Simulation summary

r2SCAN + transition-state theory with a kT/h prefactor predicts that a •Si≡O_3 centre near the Si(001)/SiO2 interface (model 2) (2.6 Å into the amorphous SiO2 from interface 1, total charge 0, reaction: Si• + NH3 → Si-NH2 + H) (remark: one path at one site in one model; the bonds that change differ from those named; the released atom ends up bonded, not free; only one step of a longer route, starting from an intermediate; not checked against measurements) has a log10 of the zero-point-corrected reverse rate per second (at 125 °C) of 1.2 and a log10 of the zero-point-corrected reverse rate per second (at 400 °C) of 6.2.

HISS + transition-state theory with a kT/h prefactor predicts that a Si dangling bond (backed by three O) near the interface of SiO2 on Si0.75Ge0.25(001) strained to Si (3.6 Å into the amorphous SiO2 from interface 2, total charge 0, reaction: Si• + H2S → Si-SH + H) (remark: one path at one site in one model; not checked against measurements) has a log10 of the zero-point-corrected reverse rate per second (at 125 °C) of 10.0 and a log10 of the zero-point-corrected reverse rate per second (at 400 °C) of 11.4.